Computed values

Y2ZrZn3 (P-3m1), (10-10) surface, 4.2 Å film / MGGAC / density of states within about 0.2 eV of the Fermi level: 1.113 states/eV per atom
monoclinic Ta4CS5 (C2/m), (100) face, 21.9 Å thick layer / DFT-r2SCAN / mean distance to the nearest neighbour: 2.314 Å / distance between the film's outermost nuclei: 19.95 Å / shortest distance between two atoms: 2.059 Å
tetragonal Ni3PdPtFe3 (P4mm), neutral Pt-on-Pd antisite (Pt_{Pd}), 32-atom simulation cell, with respect to the elemental phases / PET-OMat-S (machine-learned potential) / formation energy: -0.53 eV
orthorhombic TiBa2S3Se (Immm), (010) face, 7.3 Å thick layer / HISS / calculated band gap: 1.11 eV